With r²SCAN, we obtain for Ni6InAs (nickel indium arsenide) (space group P4/mmm, tetragonal) a mean interband ε″ (800–2500 nm) of 64.
With r2SCAN+rVV10, we obtain for RhY4Te2S (space group P2/m, monoclinic) a mean interband ε″ (800–2500 nm) of 14.
Calculations on the Nb-Pd-Zn compound NbPd15Zn4 (space group P4/mmm, tetragonal) with r²SCAN yield a mean interband ε″ (800–2500 nm) of 58.
With r²SCAN, we obtain for CaIr2Si2 (space group I4/mmm) a mean interband ε″ (800–2500 nm) of 16.
Calculations on ScIr2Si4 (scandium iridium silicide) (space group Pnma, orthorhombic) with r²SCAN yield a mean interband ε″ (800–2500 nm) of 22.
With r²SCAN, we obtain for the Zr-Ir-In compound ZrIrIn (space group P-62m, hexagonal) a mean interband ε″ (800–2500 nm) of 25.
Calculations on Ba2MgAu3As4 (barium magnesium gold arsenide) (space group P-4m2, tetragonal) with r²SCAN yield a mean interband ε″ (800–2500 nm) of 9.5.
With r²SCAN, we obtain for the Ti-Nb-Ga compound TiNb2Ga2 (space group P4/mbm, tetragonal) a mean interband ε″ (800–2500 nm) of 27.